formula; space group; case; functional; remark; highest stable charge state [e]; lowest charge state that is stable [e]
InAlP₂; P4̄m2, #115; O at an interstitial site; DD-RSH-CAM; "a lower state may be missing; this method missed its lab check"; 0.00; -2